First-principles data

With DFT-PBEsol, we obtain for Ga₂La₄N [I4/mmm] an elastic modulus C33 of 74.91 GPa, an elastic modulus C44 of 6.94 GPa, an isotropic Poisson ratio (VRH) of 0.371, a longitudinal wave speed c_L in a polycrystal of 3.593 km/s, an isotropic aggregate V_S of 1.628 km/s and a Debye temperature from elastic constants of 182.4 K.
Calculations on RuFeRb₂O₆ [R3m] with DFT-PBEsol yield a ΔE_f of -1.31 eV per atom.
Calculations on AlB₃PAs₃ [Pm] with PET-OMat-S (machine-learned potential) yield a ΔE_f of 0.02 eV per atom.
Calculations on Zn₂CdO₃ [P31m] (constrained to the MgZn₂O₃ lattice) with DFT-r2SCAN yield a computed E_gap of 0.67 eV.
Calculations on ordered TiNb₀.₅Ta₁.₅N₃ [R3] (constrained to the Ti₂NbMo₃N₆ lattice) with DFT-r2SCAN (remark: doubtful: differences from other cells or methods may come from unequal k-meshes, smearings or other settings) yield a room-temperature resistivity of 24.5 uOhm cm.
With DFT-HSE06, we obtain for TaAg₃S₃Se [R3m] a ΔE_f of -0.59 eV per atom.
Calculations on A15 Mo3Sn [Pm-3n] (-3% biaxial strain in the (001) plane, other dimensions held) with TM yield a computed E_gap of 0.00 eV.
Calculations on LiHSe [Cc] (+0.8% [001] uniaxial strain) with DFT-r2SCAN yield a strain energy of 0.092 meV per atom and a uniaxial stress (+ tensile, − compressive) of 0.209 GPa.
With LDA+SOC, we obtain for FrCdICl2 [P4/mmm] an isotropic aggregate V_S of 1.649 km/s and a Debye temperature from elastic constants of 174.5 K.
With PET-OMAD-S (machine-learned potential), we obtain for Pt₃Hf₃Ge₂C [I4̄m2] (constrained to the Ti₃Pt₃Ge₂C lattice) a softest optical mode frequency at q = 0 (negative if unstable) of 19.56 1/cm.
Calculations on NiRhCoAl [Pmmm] with DFT-r2SCAN yield a mean density of states in a window of roughly ±0.4 eV centred on E_F of 0.679 states/eV per atom, a near-E_F spin polarization of -53.39 % and a largest atomic spin magnetic moment of 2.003 μ_B.
Calculations on orthorhombic Cu₂GeSe₃ ((010) in-plane biaxial strain of -0.5%) with PET-OMat-S (machine-learned potential) yield a softest optical mode frequency at q = 0 (negative if unstable) of 51.40 1/cm.